Computed values

Hg1 Mg1 S2 [P$\bar{4}$m2], +2% biaxial strain in the (001) plane, other dimensions held / hybrid DFT (HSE06) / calculated lowest direct bandgap 1.987 eV
hcp metallic lithium [P6$_3$/mmc], +3% uniaxial strain along [0001], other dimensions held / DFT-PBEsol (remark: doubtful: the k-mesh, or the interpolation on it, may be too coarse) / average nearest-neighbour interatomic distance 3.033 angstrom / minimum distance from Li to its nearest neighbors 3.033 angstrom / maximum first-shell bond length around lithium 3.147 angstrom